Computed values

[DFT (r2SCAN)] a-InGaZnO4 obtained at a quenching rate of 270 K ps⁻¹, Zn atom (bonded to 4 O; 2.44 Å from the defect) at interstitial H (charge +1; as a hydroxyl; nearest metals Zn at 2.4 Å, Zn at 2.6 Å, In at 2.7 Å, Ga at 3.0 Å and In at 3.0 Å) (remark: such values missed their lab check; a learned potential made the glass; includes a lasting rearrangement of the glass): QCC C_Q for Zn-67 = 19.4 MHz, asymmetry parameter η of the electric field gradient tensor = 0.78
[HSE06 on r²SCAN geometries] amorphous InGaZnO_x (In/Ga/Zn molar ratio 5/1/6), Zn atom (bonded to 4 O; 3.23 Å from the defect) at an O vacancy (charge 0; the missing O was bonded to 2 In and 1 Ga; nearest metals Ga at 1.5 Å, In at 1.8 Å, Zn at 3.2 Å, In at 3.3 Å and Zn at 3.4 Å) (remark: such values missed their lab check; a learned potential made the glass; includes a lasting rearrangement of the glass): QCC C_Q for Zn-67 = 27.5 MHz